DFT results

orthorhombic Hf0.5Zr0.5O2(100) on amorphous SiO2, Hf atom (bonded to 6 O at 1.98 to 2.41 Å and 2 F at 2.09 to 2.35 Å; bonded to the added F; 1.4 Å into the orthorhombic Hf0.5Zr0.5O2 from the interface) at an O vacancy with added 2 F (charge +2; 0.3 Å into the orthorhombic Hf0.5Zr0.5O2 from the interface) in a stack | PBEsol ΔSCF on HSE06 geometries (remark: atoms' shifts narrowly missed their lab check; one small model of the interface; the alloy is an ordered stand-in; the defect has rebonded away from its first site; the frozen core made Hf's shifts 21% too large in test molecules) | ΔE_B(Hf 4f) relative to the same atom in the defect-free system: 1.30 eV | Hf 4f chemical shift due to initial-state effects, relative to the same atom in the defect-free system: 1.34 eV | final-state term of ΔE_B(Hf 4f) relative to the same atom in the defect-free model: -0.04 eV
amorphous HfO2 on single-layer MoS2, Hf atom (bonded to 5 O at 1.97 to 2.25 Å and 1 F at 2.07 Å; bonded to the added F; 2.2 Å into the amorphous HfO2 from the interface) at an O vacancy with added F (charge +1; 1.0 Å into the amorphous HfO2 from the interface) in a stack | r2SCAN ΔSCF on HSE06+D3(BJ) geometries (remark: atoms' shifts narrowly missed their lab check; one small model of the interface; the frozen core made Hf's shifts 21% too large in test molecules) | ΔE_B(Hf 4f) relative to the same atom in the defect-free system: 0.79 eV
monoclinic HfO2(001) on amorphous SiO2, Hf atom (bonded to 5 O at 1.95 to 2.12 Å; 2.1 Å from the defect's centre; 1.7 Å into the monoclinic HfO2 from the interface) at an O vacancy (charge +2; 0.8 Å into the monoclinic HfO2 from the interface) in a stack | HSE06 ΔSCF (remark: atoms' shifts narrowly missed their lab check; one small model of the interface; the frozen core made Hf's shifts 21% too large in test molecules; not converged with the cell's size) | Hf 4f core-level shift relative to the mean binding energy inside the defect-free monoclinic HfO2: 1.21 eV
HfO2/nitrided SiO2 on Si(001), Hf atom (bonded to 4 O at 1.95 to 2.16 Å and 1 N at 2.04 Å; 0.4 Å into the amorphous HfO2 from the SiO2/HfO2 interface nearest the channel's lower face) in a stack | HSE06 ΔSCF (remark: atoms' shifts narrowly missed their lab check; one small model of the interface; a final state kept from drawing electrons into an empty level; the frozen core made Hf's shifts 21% too large in test molecules) | Hf 4f core-level shift with respect to the mean binding energy in the a-HfO2 interior: -0.65 eV